Calculations on Ta segregant at the O-terminated Cu(111)/SiO2(0001) coincidence interface (SiO2 as α-quartz) (one solute atom per 0.66 nm², with SiO2 strained 2.8% and 2.8% to fit a 4:1 surface-cell match at 0° rotation) with RPBE (remark: not checked against measurements; an idealized interface, with no sites tried inside the SiO2; may depend strongly on the coverage) yield a segregation energy at the most stable site, relative to a substitutional site in bulk Cu (negative = favorable segregation) of -2.68 eV. With ωB97X-D3(BJ), we obtain for the gas-phase oxidative addition WCp2 + HI → WHCp2I a ΔS_r(T = 298 K, P = 1 bar) of -164.0 J/(mol K) and a ΔZPE of reaction of 20.7 kJ mol⁻¹. Calculations on a Mg atom (bonded to 3 C, and to 3 O of the surface) of intact adsorbed MgCp2 on pristine monoclinic HfO2(-111) (θ = 0.76 nm⁻²) with PBEsol ΔSCF on r²SCAN+rVV10 geometries (remark: not checked against measurements; partly dissociated, with a bond stretched by over 18%) yield a Mg 2p3/2 core-level shift vs. Mg bonded to 10 C in gas-phase magnesocene of -1.28 eV. Calculations on the etch step (*N)2(*NH)SiF + HCl(g) + NH3(g) → (*N)2SiClF···*NH2 + NH3(g) (HCl adding across the Si-N back bond (to *NH), with NH3 as the proton's relay) on β-Si3N4(0001) with a mixed termination of 6.0 NH2 nm⁻² and 6.0 NH nm⁻² (cell area 1.50 nm²) with RPBE//r²SCAN+rVV10 (remark: not checked against measurements; a proton is already shared or passed in the adsorbed state) yield an energy change on co-adsorbing the two unreacted molecules (negative means bound) of -0.77 eV. With rev-vdW-DF2, we obtain for SiH3Cl on the Si-terminated (10-12) surface of TaSi2 precovered with 7.9 Br/nm² (supercell area of 1.53 nm²) (remark: the surface itself rearranges; an adsorbed state may be short-lived; the layer has a lower arrangement that the search missed; may include a further rebuilding of the surface) a d(Si–H) in the adsorbate of 1.49 Å and a d(Si–Cl) in the adsorbate of 2.08 Å. With HISS, we obtain for C_i near the SiO2/4H-SiC(0001) and (000-1) interfaces (structure model 3) (4.8 Å into the amorphous SiO2 from interface 1, the Si face, (0001), of 4H-SiC against SiO2, bonded to 1 O + 1 Si at charge +2, bonded to 1 O + 2 Si at charge -2, Fermi level at the VBM of 4H-SiC, against graphite) (remark: one site in one model; includes a wider rearrangement of the stack; its depth differs with its charge; not checked against measurements) a formation energy (q = +1) of 4.21 eV and a formation energy (q = -1) of 8.12 eV. With RPBE, we obtain for BaF2 (Fm-3m) (fluorite-type structure, in shear on (001) along [100], other stresses relaxed) (remark: the same calculation in r2SCAN missed its lab check; in r2SCAN an instability sets in before the peak) a τ_ideal (true shear stress, first peak) of 5.10 GPa. Calculations on a carbon atom occupying an aluminum lattice site next to a magnesium atom occupying an aluminum lattice site (CAl–MgAl) in α-aluminum(III) oxide (R-3c, rhombohedral) (charge +3, spin 3/2, about C1 symmetry, nucleus: O with 4 Al at 1.88 to 2.07 Å, 4.46 Å from the atom with the most spin) with r²SCAN on HSE06 geometries (remark: the ground state is unsure; in a test radical the isotropic part was over 25% off the all-electron value) yield an a_iso(¹⁷O) of -13.3 MHz and an anisotropic part b of the ¹⁷O hyperfine interaction (A∥ = a_iso + 2b) of -13.5 MHz.